Computed values

formula, symmetry, case, functional, remark, maximum zone-center phonon frequency (no LO-TO splitting) [1/cm]
Ca2LaTaO6, C2/m, -, GGA-PBEsol, without LO-TO splitting, 762
ordered In2S0.5Se0.5, "C2/m, #12", -1% biaxial strain in the (001) plane, GGA-PBEsol, without LO-TO splitting, 185
TaAlPb2O6, "Fm-3m, #225", -, GGA-PBEsol, without LO-TO splitting, 823
ordered HgS0.2Se0.8, "R3m, #160", -, r²SCAN, without LO-TO splitting, 246
Zn2Cd3Se2Te3, "R3m, #160", +1.5% biaxial strain in the (0001) plane, GGA-PBEsol, without LO-TO splitting, 215
cubic perovskite BaSiO3, -, -, MACE-MPA-0 (machine-learned potential), without LO-TO splitting, 481
Pd4Zr3Sb4, "I-42m, #121", -, GGA-PBEsol, without LO-TO splitting, 224
WRh2, Immm, -, HISS, without LO-TO splitting, 242
Ga4PAs2Sb, I-4, -, GGA-PBEsol, without LO-TO splitting, 334
Zn2CsBO3Cl2, "R32, #155", -1.5% biaxial strain in the (0001) plane, HSE, without LO-TO splitting, 1297
ZrCd6O8, "Fm-3m, #225", -, GGA-PBEsol, without LO-TO splitting, 573
ZnRh2Cu, "I-4m2, #119", -, SevenNet-0 (machine-learned potential), without LO-TO splitting, 226
CoMo3, Immm, "+1% uniaxial strain along [001], other dimensions held", EAM (force field), without LO-TO splitting, 263
In3VZr2, "R-3m, #166", on the lattice of Zr2VAl3, GGA-PBEsol, without LO-TO splitting, 427
GaKSe2, "I-42d, #122", -, PET-MAD-S 1.6 (machine-learned potential), without LO-TO splitting, 253
Na2K2OSe, "P4mm, #99", +1.6% biaxial strain in the (100) plane, r²SCAN, without LO-TO splitting, 256
Cs4H3F, "I4/mmm, #139", -, GGA-PBEsol, without LO-TO splitting, 592
CaSr3S4, P4/mmm, -1.5% biaxial strain in the (100) plane, r²SCAN, without LO-TO splitting, 296
Tl4AgBr3I2, C2/m, on the lattice of Tl4InBr3I2, GGA-PBEsol, without LO-TO splitting, 111
Fe2CaSiP, "I4mm, #107", -, HSE, without LO-TO splitting, 446
ReHf2S3Te3, "P3m1, #156", -, r2SCAN+rVV10, without LO-TO splitting, 326
Y2Se2Te, "Immm, #71", -, PET-OMAD-S (machine-learned potential), without LO-TO splitting, 195
LuSb2O4Cl, "P4/mmm, #123", -, GGA-PBEsol, without LO-TO splitting, 557
B19 PdTi, -, +3.38% shear strain between [001] and [100], r²SCAN, without LO-TO splitting, 247
Al2GaIn2N5, "Imm2, #44", -, PET-MAD-S 1.6+D3(BJ) (machine-learned potential), without LO-TO splitting, 770
ZrCaSe2, "P63/mmc, #194", -, SevenNet-l3i5 (machine-learned potential), without LO-TO splitting, 218
Hg3SSe2, "P3m1, #156", at 2 GPa, GGA-PBEsol, without LO-TO splitting, 278
ordered In0.5Al0.5Te, "I4/mcm, #140", -, r²SCAN, without LO-TO splitting, 344
VNbO5, "P4/nmm, #129", at 9 GPa, GGA-PBEsol, without LO-TO splitting, 1021
TiHfSi2S8, "I-4m2, #119", -2.25% uniaxial strain along [100], GGA-PBEsol, without LO-TO splitting, 606
Zr3S3Se2Te, P3m1, -0.8% biaxial strain in the (0001) plane, r2SCAN+D3(BJ), without LO-TO splitting, 337
CuMo3, "Cmmm, #65", -, GGA-PBEsol, without LO-TO splitting, 267